First-principles data

Task: estimate the ωB97X-D3(BJ) result for gaseous Se(OH) (name: hydroxoselenium).
Answer: Se-O distance 1.773 Å

Task: estimate the ωB97M-V/SMD//B3LYP-D4 result for the aqueous cleavage of the Si-Si bond of Si(SiH3)3-SiH3 (a cluster model of silicon) by HF (3 further explicit waters, etchant at 1 mol/L, associative path) (remark: this method missed its lab check).
Answer: Gibbs energy barrier at 25 °C (largest rise from the reactants or any minimum reached first) 142.1 kJ/mol, log10 of the Eyring rate per bond in s⁻¹ (25 °C, 1 mol/L of etchant) -12.1 and log10 of the second-order Eyring rate constant per bond in L mol⁻¹ s⁻¹ (25 °C, dilute limit) -12.1

Task: estimate the rev-vdW-DF2 result for O migration (inward) at Mo3Si(110) (Si termination) (most weakly bound O adatom at a coverage of 4.4 atoms/nm² (3 per cell), the rest remaining adsorbed, from its most stable surface site to its most stable subsurface site within 2.15 Å of the surface) (remark: not checked against measurements; the saddle leads to a state with a displaced host atom).
Answer: overall barrier (without zero-point energy) 1.71 eV, zero-point correction to the barrier -0.02 eV and rate prefactor (300 °C) 5.4e+12 s⁻¹

Task: estimate the r2SCAN result for Sn substituting for Mo at the (112)[1-10] symmetric tilt grain boundary in C11b MoSi2 (most stable site, one solute atom per 0.82 nm²).
Answer: shortest Sn-Si distance from the solute 2.68 Å, shortest Sn-Mo distance from the solute 3.38 Å and Voronoi volume of the Sn solute 18.1 Å³

Task: estimate the HSE06 result for Be incorporated on the Al sublattice complexed with an Al vacancy (Be_Al–V_Al) in AlN (M_tot = 1 μ_B at q = -1, M_tot = 0 μ_B at q = -2) (remark: the spin is unsure; may be a broken-symmetry spin state; the pair isn't bound at some charges).
Answer: transition level above valence band (-1/-2) 2.26 eV and transition level below conduction band (-1/-2) 3.34 eV

Q: What does HSE06 (relaxed in HSE06) give for Cl_O in a-InGaZnO4 (at an O site originally bonded to Ga at 1.93 Å, Zn at 1.95 Å, Ga at 1.97 Å) (remark: a learned potential made the glass; not checked against measurements; one site in one model; includes a lasting rearrangement of the glass)?
A: The transition level below conduction band (+1/-1) is -0.96 eV.

Task: estimate the PBEsol result for (W, N) co-doped rutile TiO2 with 1 W replacing Ti and 2 N replacing O in 8 formula units (space group Cm, lowest-energy configuration sampled, fully relaxed at zero pressure, a ≤ b in the parent rutile frame) (remark: not checked against measurements; undoped rutile TiO2 comes out much too soft; includes local shifts around the defects).
Answer: mean polar displacement of Ti along a 0.024 Å, mean polar displacement of Ti along b 0.024 Å and mean polar displacement of Ti along c 0.076 Å

Task: estimate the PBEsol result for ZrO2 + 6.25 at.% Y + 6.25 at.% Ta (cation basis), orthorhombic Pbca, antipolar (in-plane cell vectors of the polar phase's (001) plane scaled by -2% biaxial strain, own orientation of lowest energy, one special quasi-random Zr28Y2Ta2O64 cell) (remark: not checked against measurements).
Answer: shortest edge of the pseudocubic cell 4.957 Å, middle edge of the pseudocubic cell 5.155 Å and longest edge of the pseudocubic cell 5.256 Å

Q: What does r2SCAN-D4/SMD//B3LYP-D4 with no outer waters give for the aqueous conversion of [Ti(C4H5NO4)(OH)2(H2O)] (distorted octahedral, singlet, ligand bound by 1 amine N and 2 carboxyl O) to [TiO(C4H5NO4)(H2O)3] (pentagonal bipyramidal, singlet, ligand bound by 1 amine N and 2 carboxyl O) (balanced by liquid water; ligand, in any protonation state: iminodiacetate) (remark: not checked against measurements)?
A: The standard Gibbs energy change at 25 °C is 18.9 kJ/mol.

Task: estimate the r2SCAN on r2SCAN+rVV10 geometries result for the reaction Si-F + HF → Si-F + HF of one molecule with one Si-F bond in Si36F8O68 model of FSG (SiOF) containing 7 atom % F (at one 1.58 Å bond picked for a low transition state, with the attacked Si bonded to F at 1.58, O at 1.60, O at 1.61 and O at 1.61 Å, and the leaving F to Si at 1.58 Å, the 2nd of 2 such) (remark: barely checked against measurements; the glass is a bond-switching model; probably about 0.2 eV too low, to judge by coupled cluster on molecules).
Answer: transition-state energy (relative to the free gas and the empty glass) 1.18 eV and activation barrier (from the molecule's lowest state beside the bond) 1.51 eV

Task: estimate the BEEF-vdW on rev-vdW-DF2 geometries result for an ordered monolayer of the phosphonic acid C11H23O3P (R-PO(OH)2 → RPO3H* + H*, R = undec-10-enyl, H* on a surface anion) on bare m-HfO2(-111) surface (Γ = 2.29 molecules nm⁻², 1/cell) (remark: this kind of calculation missed its lab check; such changes were mostly too negative; protons moved, so the layer isn't quite the equation's product).
Answer: change in work function on coating (the step in the vacuum level, with no band bending) -1.02 eV

Task: estimate the DD-RSH-CAM result for a W interstitial (W_i) in cubic Y2O3 (Ia-3).
Answer: distance from the W atom to its nearest neighbour, O (charge 0) 2.28 Å